First-principles data

LDA predicts that Cd3HgSe2Te2 (No. 25) (biaxially strained by -3% in the (001) plane) has a distance from tellurium to the furthest atom in its first coordination sphere of 2.762 Å and a lattice strain Δd/d0 of the (001) planes of 4.384 %.